freestanding (011)-oriented Hf<sub>0.5</sub>Zr<sub>0.5</sub>O<sub>2</sub> thin film 8 cation layers thick, cut from the ferroelectric orthorhombic Pca2_1 phase, polar axis c, Hf and Zr in alternate planes, with 4 H2O taken up on each face and 1 × (H⁺ taken off on the positive face and H⁺ added on the negative face) per 37 Å² cell | r²SCAN+rVV10 (remark: not checked against measurements) | longitudinal surface stress along the 5.25 Å edge of the surface cell (negative if compressive): -0.45 N/m | shear surface stress abs(f<sub>12</sub>) (axis 1 along the 5.25 Å lattice vector): 0.40 N/m